Computed values

When a substrate-free Hf$_{0.5}$Zr$_{0.5}$O$_{2}$ film with a thickness of 8 cation layers, cut parallel to the (011) plane of the polar Pca21 crystal (c is the polar axis, cation planes alternate between Hf and Zr, added ion pairs (H⁺ on the negative surface, OH⁻ on the positive), 1 per 1×2 cell of 75 Å²) is calculated with r2SCAN+rVV10 (remark: not checked against measurements; includes the effect of the field from its faces' net charge; the bare film is only metastable), the energy change from the bare film (per pair of charges put on the faces, taking up H2O, negative if favorable) is -3.319 eV.